Calculated properties

| Crystal | Space group | System | Functional | Remark | Result |
|---|---|---|---|---|---|
| La2Au3Cu | Pmm2 | - | DFT (r2SCAN) | - | formation energy -0.8 eV per atom |
| TaPtCu | P-6m2 | - | hybrid DFT (HSE06) | - | cell volume per atom 15 Å³ per atom |
| lithium iron fluoride (LiFeF₆) | R3̄ | in the LiOsF₆ lattice | DFT (LDA) | doubtful: it relaxed to a cell whose proportions differ from the given one's by over 8% | magnetic moment 0.4 μ_B/atom |
| ScRhS | F-43m | - | DFT (LDA) | without LO-TO splitting | ω_max(Γ) 263 cm⁻¹ |